Calculated properties

DFT (PBEsol) run on Ta2RuPt(100) slab (space group #139), 8.1 Å thick film finished: N(E) within ~0.2 eV of EF = 1.038 states/eV per atom
PET-OMAD-S (machine-learned potential) run on Au3Ag7 (space group C2/m), (001) surface, 14.3 Å film finished: specific surface energy = 1.27 J m⁻²
hybrid DFT (HSE06) run on ZrAuGaSn (space group #47), neutral Ga-on-Au antisite, 32-atom supercell finished: N(E) within ~0.4 eV of EF = 0.342 states/eV per atom
DFT (PBEsol) run on MnGa3(100) slab (space group #136), 12.3 Å thick film finished: work function = 4.16 eV
SevenNet-l3i5 (machine-learned potential) run on La2Y3SbO8I2 (space group #107) finished: ΔHf = -2.86 eV atom⁻¹
LAK run on AlB2-type TaB2 (space group P6/mmm), Al substituting for Ta, 25% Al finished: N(E) within ~0.4 eV of EF = 0.254 states/eV per atom
DFT (PBEsol) run on Fe2AlCd11 (space group #8) finished: net magnetization = 0.27 μB/atom
WC run on KAuTe2(100) slab (space group #127), 8.0 Å thick film finished: EA = 4.32 eV
r2SCAN+SOC run on Ga2Sn2Bi (space group P4/mbm), (100) surface, 4.3 Å film (remark: doubtful: it includes the strain energy of another functional's geometry) finished: specific surface energy = 0.34 J m⁻²
DFT (r2SCAN) run on Hg3STe2(010) slab (space group #44), 20.1 Å thick film finished: specific surface energy = 0.14 J m⁻²
mBEEF run on Sr2Ag5Al3 (space group #21), Li on the Ag site (site 4 of 4), 1 out of 15 finished: N(E) within ~0.4 eV of EF = 0.320 states/eV per atom
DFT (r2SCAN) run on Ba3RaTe4 (space group #221) finished: harmonic mean of the directional hole effective masses = 0.431 mₑ, isotropic shear modulus μ (Hill approximation) = 17.47 GPa, aggregate Young's modulus Y (VRH) = 43.92 GPa, formation energy referenced to the Fm-3m phases of RaTe and BaTe = 5.518 meV per atom, Hill-averaged Poisson ratio = 0.257, polycrystalline P-wave velocity = 3.178 km/s
DFT (PBEsol) run on Fe5Ni6Ge, (001)-oriented slab, thickness ≈ 10 Å, indices referred to the ordered cell finished: N(E) within ~0.2 eV of EF = 0.869 states/eV per atom, spin polarization P close to the Fermi level = -48.97 %, largest single-site spin moment (m_max) = 2.975 μ_B
DFT (PBEsol) run on BaSrIrGa(11-20) slab (space group #160), 6.5 Å thick film finished: work function = 2.75 eV
vdW-DF-cx run on W3O8 (space group #13), Ta on the W site (site 1 of 2), 1 out of 12 finished: N(E) within ~0.4 eV of EF = 0.383 states/eV per atom
TM run on Al2B6N5P3 (space group #156), Se on the P site (site 1 of 3), 8.33% Se doping (remark: doubtful) finished: net μ_spin per cell = 0.249 μ_B, largest single-site spin moment (m_max) = 0.003 μ_B
DFT-LDA run on TiMoCN (space group #186), neutral Mo-on-Ti antisite, 32-atom supercell finished: N(E) within ~0.4 eV of EF = 0.687 states/eV per atom, net μ_spin per cell = 0.000 μ_B, largest single-site spin moment (m_max) = 0.000 μ_B
DFT (PBEsol) run on La2Ni2Ga (space group Cmmm), (100) surface, 5.9 Å film finished: N(E) within ~0.2 eV of EF = 0.961 states/eV per atom
rev-vdW-DF2 run on Sb3AsS6 (space group Pmc21), sheet, 1 layer finished: calculated VBM–CBM gap = 1.04 eV
TASK run on Mg2TeS (space group Cm) (remark: doubtful) finished: harmonic mean of the directional hole effective masses = 0.724 mₑ
HSE12s run on MgBi2F12 (space group #2), free-standing 2D crystal, thickness 1 layer finished: EA = 7.33 eV
hybrid DFT (HSE06) run on In3BN4 (space group #215), Be on the B site, 1 out of 8 (remark: doubtful: the run may have ended in a false, metastable or unconverged electronic or spin state) finished: calculated electronic gap between occupied and empty levels = 0.000 eV
DFT (PBEsol) run on Nb5W2(100) slab (space group #139), 6.4 Å thick film finished: specific surface energy = 3.25 J m⁻²
DFT (r2SCAN) run on YHf2N3 (space group #12), B on the N site (site 1 of 2), 1 out of 15 finished: N(E) within ~0.4 eV of EF = 0.213 states/eV per atom
DFT-LDA run on Zr2TaFe(110) slab (space group #99), 6.6 Å thick film finished: net magnetization = 0.00 μB/atom
HISS+SOC run on Cd4S3Te (space group #8) finished: calculated lowest direct band-gap energy E_dir = 1.536 eV
hybrid DFT (HSE06) run on La3Ir(100) slab (space group #62), 11.0 Å thick film (remark: doubtful: it includes the strain energy of another functional's geometry) finished: specific surface energy = 0.94 J m⁻²
r2SCAN+rVV10 run on IrRh2CoAl4 (space group R-3m), (11-20) surface, 10.4 Å film finished: calculated VBM–CBM gap = 0.00 eV
BLYP run on CuO (space group P42/mmc), Au substituting for Cu, 1 in 16 (remark: doubtful: it includes the strain energy of another functional's geometry) finished: substitutional energy = 1.44 eV
MACE-MPA-0 (machine-learned potential) run on CoNiAuAgSn4 (space group Cm) finished: transverse elastic wave velocity in the polycrystal = 1.922 km/s, Debye temperature from elastic wave velocities = 235.2 K
DFT (PBEsol) run on Zr6RuSe2 (space group #189) finished: bulk modulus K = 133 GPa
r2SCAN+SOC run on Sc2Ge2Se5 (space group #8) (remark: doubtful) finished: electron effective mass = 0.82 mₑ